According to r2SCAN+U, lithium cobalt arsenate (I-42d) has a maximum on-site magnetic moment of 2.59 μB, a volume magnetization μ0M of 0.00 T and a lowest energy among non-FM spin configurations, referenced to FM of -1 meV per magnetic atom.
At the r2SCAN+U level, rubidium iron tetrafluoride (Pbcn) shows an E_f of -2.83 eV per atom.